Simulation summary

Hf3Ti3CoSb2 (P-62m) / hybrid DFT (HSE06) / bulk elastic modulus: 136 GPa
La2CoPtC (P4/mmm), cell parameters taken from La2CoAuC / MACE-MPA-0 (machine-learned potential) / bulk elastic modulus: 85 GPa
Ag7Ga (Fmmm) / hybrid DFT (HSE06) / bulk elastic modulus: 89 GPa
Sn2CSi5 (Cmm2) / SevenNet-0 (machine-learned potential) / bulk elastic modulus: 79 GPa
BaCo3Cu2 (P6/mmm) / DFT (r2SCAN) / bulk elastic modulus: 89 GPa
TiAgZn2 (Fm-3m) / DFT (r2SCAN) / bulk elastic modulus: 119 GPa
CaIn2PbCl6 (R3) / PET-OMAD-S (machine-learned potential) / bulk elastic modulus: 20 GPa
Os2As2TeSe (P-1) / PET-OMat-S (machine-learned potential) / bulk elastic modulus: 131 GPa